compound & space group & case & theory & phonon frequency at which cumulative κ_lat reaches 50% of the total [cm-1] & phonon frequency at which cumulative κ_lat reaches 90% of the total [cm-1] \\
\hline
BiIrSe & P213 & at 300 K & r²SCAN & 50 & 84 \\
InSiS3 & P-31m & at T = 300 K & r2SCAN+rVV10 & 37 & 81 \\
Er2O2Se & P-3m1 & at T = 300 K & r²SCAN & 84 & 140 \\
Lu2Ge2O7 & P41212 & at 600 K & r²SCAN & 54 & 102 \\
MnBO3 & C2/c & at T = 300 K & r2SCAN+U & 135 & 271 \\
Ba2CuO2Se & P4/mmm & at T = 300 K & r²SCAN & 70 & 196 \\
MgRuO4 & P21/c & at T = 300 K & r²SCAN & 91 & 238 \\
Mn2CrSe3S & Cm & at T = 600 K & r²SCAN & 54 & 119 \\
CuPdF4 & P21/c & at T = 300 K & r2SCAN+rVV10 & 65 & 227 \\
MgGeF4 & C2 & at T = 300 K & r2SCAN+rVV10 & 40 & 171 \\
Nb2FePtSn2 & I-42d & at T = 300 K & r²SCAN & 55 & 159 \\
As2TeSe2 & C2/m & at T = 300 K & r2SCAN+rVV10 & 37 & 94 \\
CoFeGe2O6 & C2/c & at 600 K & r2SCAN+U & 68 & 199 \\
Zn2Sn2SbP3 & C2 & at T = 600 K & r2SCAN+rVV10 & 45 & 87 \\
Ca5As4P4 & C2/m & at T = 300 K & r²SCAN & 54 & 141 \\
NiAs-type PtSn & - & at T = 600 K & r²SCAN & 41 & 101 \\